Rh$_{3}$InSnS$_{2}$ (space group R$\bar{3}$m)
functional: DFT-r2SCAN
average partial charge on rhodium by Bader partitioning: -0.17 e
average partial charge on indium by Bader partitioning: 0.87 e
average partial charge on tin by Bader partitioning: 0.86 e
average partial charge on sulfur by Bader partitioning: -0.60 e